SnPb2SSe2 (P-3m1) | hybrid DFT (HSE06) | calculated smallest direct gap: 0.440 eV
CoSr2SbO6 (I4/m) | DFT-PBEsol (remark: not the ground state) | density of states within about 0.2 eV of the Fermi level: 0.752 states/eV per atom | spin polarisation near the Fermi level: -62.45 % | largest spin moment on one atom: 2.424 μB